Ti6Pb2O [P-3m1], In at the Pb position (In_Pb), substitution level 1/6 by r2SCAN => density of states within about 0.4 eV of the Fermi level 0.937 states/eV per atom
ScZr3Rh12 [P4/mmm] by r2SCAN => density of states within about 0.4 eV of the Fermi level 0.849 states/eV per atom
Mg3Ir2ZnSi2 [P3m1], Mn at the Mg position (Mn_Mg) (next to 4 Ir, 4 Mg and 3 Si), substitution level 1/12 by mBEEF => density of states within about 0.4 eV of the Fermi level 0.263 states/eV per atom, spin polarisation near the Fermi level 6.72 %, net spin moment of the cell 4.396 μB, largest spin moment on one atom 4.135 μB
face-centered cubic platinum by MS1 => density of states within about 0.4 eV of the Fermi level 1.438 states/eV per atom